Simulation summary

Q: What does r2SCAN+rVV10 give for the 180° wall between polar domains on the (10-10) plane of wurtzite Al0.667Yb0.333N (zigzag inversion domain boundary (IDB*), single random configuration of 216 sites)?
A: The mean bond length dav of Al away from the domain wall is 1.924 Å, the mean bond length dav of Yb away from the domain wall is 2.207 Å, the mean Al bond length at the domain wall is 1.917 Å and the mean Yb bond length at the domain wall is 2.207 Å.

Task: estimate the r2SCAN with spin–orbit coupling + Boltzmann transport with a constant relaxation time result for BaPtP [No. 198] (structure optimized with r2SCAN) (remark: the same calculation in r2SCAN missed its lab check on Hall coefficients for a constant mean free path; the mean Hall coefficient's sign depends on the scattering that is assumed).
Answer: ordinary Hall coefficient R0 in the weak-field limit at 295 K (negative for electron-like carriers) -12.6 ×10⁻¹⁰ m³/C

Q: What does LAK on r2SCAN geometries give for an O atom (bonded to 1 In and 2 Ga; 2.72 Å from the defect) at an O vacancy holding one H (charge -1; as H on metal; the missing O was bonded to 4 In; nearest metals In at 2.0 Å, In at 2.1 Å, In at 2.2 Å, In at 2.8 Å and Ga at 3.3 Å) in indium gallium oxide (amorphous, 1 In per 2 Ga) (remark: such values missed their lab check; a learned potential made the glass; metals trap two of the electrons, and in HSE06 such forms are almost never as stable as charge +1; the sign means little, as η is near 1)?
A: The oxygen-17 quadrupolar coupling C_Q is -4.21 MHz.

Task: estimate the LAK on r2SCAN geometries result for an O atom (bonded to 3 In; 3.66 Å from the defect) at an O vacancy (charge +2; the missing O was bonded to 2 In and 1 Ga; nearest metals In at 2.1 Å, In at 2.4 Å, Ga at 2.6 Å, Ga at 3.6 Å and In at 3.7 Å) in amorphous In-Ga oxide (In:Ga = 1:1) (remark: such values missed their lab check; a learned potential made the glass; includes a lasting rearrangement of the glass).
Answer: oxygen-17 quadrupolar coupling C_Q 5.32 MHz

Task: estimate the PBEsol (partly with r2SCAN force constants) + T-matrix and Boltzmann transport result for Zr on In's site in bixbyite In2O3 [Ia-3] (C2-symmetric In site, charge +1, no free-carrier scattering) (remark: the same calculation in r2SCAN missed its lab check on dopants that give free carriers; the defect's scattering is probably a little low).
Answer: κL at 300 K with 1 × 10¹⁷ defects/cm³ 12.8 W m-1 K-1, κL at 300 K with 1 × 10¹⁸ defects/cm³ 12.8 W m-1 K-1, phononic thermal conductivity at 300 K with 1 × 10¹⁹ defects per cubic centimetre 12.8 W m-1 K-1, phononic thermal conductivity at 300 K with 1 × 10²⁰ defects per cubic centimeter 12.5 W m-1 K-1 and lattice thermal conductivity (LTC) with 1 × 10^21 defects/cm^3 at T = 300 K 10.7 W m-1 K-1

Q: What does ωB97M-V//ωB97X-D3(BJ) give for the gas-phase ion-pair formation e⁻ + MoCp2(OMe)2 → MoCp2(OMe)⁺ + OCH3⁻ + e⁻ (remark: not checked against measurements)?
A: The thermodynamic energy threshold E_thr at 0 K is 6.31 eV.

Q: What does transition-state theory on CCSD(T)//PBE0-D3(BJ) give for the gas-phase reaction Ru(EtCp)Et(CO)2 + NH3 → Ru(EtCp)(NH2)(CO)2 + C2H6 (remark: not checked against measurements; the barrier from the reactants' complex may be much higher)?
A: The log10 of the effective first-order rate constant in s⁻¹ for 100 Pa of coreactant at 200 °C is -24.7, the log10 of the effective first-order rate constant in s⁻¹ for 100 Pa of coreactant at 300 °C is -19.9 and the log10 of the effective first-order rate constant in s⁻¹ for 100 Pa of coreactant at 400 °C is -16.5.

Q: What does ωB97M-V//ωB97X-D3(BJ) give for the gas-phase dissociation MoSCl⁺ → MoS + Cl⁺ (remark: not checked against measurements)?
A: The dissociation energy (T = 0 K) is 9.17 eV.

Task: estimate the HSE06 result for a vacancy of O next to a vacancy of O in InGaZnO4 [P2/m] (with its cations ordered, on the O site with 2 Ga + 2 Zn neighbours at a mean 1.99 Å and the O site with 2 Ga + 2 Zn neighbours at a mean 1.99 Å, net spin 1 μB at charge +1 and 0 μB at charge 0, in a metastable form at charge +1) (remark: one charge is never the lowest (negative U); such values missed their lab check).
Answer: FWHM at 0 K of the luminescence from hole capture by a centre of charge 0 0.40 eV

Q: What does rev-vdW-DF2 give for SiHCl2* → SiCl2* + H* on Ni(111) (remark: the saddle is mainly another motion than the bond's breaking)?
A: The Si–H distance in the transition state, breaking bond is 1.50 Å, the TS imaginary mode frequency with a frozen slab (absolute value) is 27 cm⁻¹, the q_Bader(ads) at the TS is -0.04 e and the ZPE(TS) − ZPE(reactant state) is -0.01 eV.

Q: What does rev-vdW-DF2//r2SCAN+rVV10 give for PCl3 on Si(100)-(2×1) with each dimer atom capped by a single Cl (not dissociated, surface concentration 0.85E14 cm-2) (remark: not checked against measurements)?
A: The Ead (negative values indicate attraction to the surface) is -0.27 eV.

Q: What does optB88-vdW//rev-vdW-DF2 give for CH2NH on N-terminated ε-TaN(10-11) (remark: the same calculation in rev-vdW-DF2 missed its lab check)?
A: The adsorption energy, with more negative values meaning stronger binding is -3.31 eV and the formation energy referenced to gas-phase CH4, NH3 and H2 is -0.97 eV.

Task: estimate the PBE0-D3(BJ)//ωB97X-D3(BJ) result for the gas-phase proton-transfer reaction MoO2Br2 + CH3OH → MoO2(CH3O)Br + HBr (remark: the same calculation in ωB97M-V missed its lab check on activation energies).
Answer: 298 K activation enthalpy for the singlet channel measured from the separated-reactant asymptote 29.2 kJ mol⁻¹

Task: estimate the binary-encounter-Bethe (BEB) theory on Hartree-Fock orbitals with an ωB97M-V threshold result for gaseous AlH3(OH2) (name: aquatrihydridoaluminium) (remark: not checked against measurements).
Answer: kiz (Maxwellian, Te = 2 eV) 2.5e-16 m³/s, kiz (Maxwellian, Te = 3 eV) 2e-15 m³/s, kiz (Maxwellian, Te = 5 eV) 1.2e-14 m³/s and kiz (Maxwellian, Te = 10 eV) 5.6e-14 m³/s

Task: estimate the B2GP-PLYP-D3(BJ)//ωB97X-D3(BJ) result for the gas-phase ion-pair formation e⁻ + IrO2Br2 → IrO2Br⁺ + Br⁻ + e⁻ (remark: not checked against measurements; spin-contaminated).
Answer: thermodynamic energy threshold E_thr at 0 K 7.38 eV

Q: What does CCSD(T)//ωB97X-D3(BJ) give for the PtO⁻ + Br dissociation channel of electron attachment to an isolated PtOBr molecule (remark: not checked against measurements; some of this molecule's thresholds have a large triples correction; a ground state's spin is unsure)?
A: The thermodynamic energy threshold E_thr at 0 K is 0.59 eV.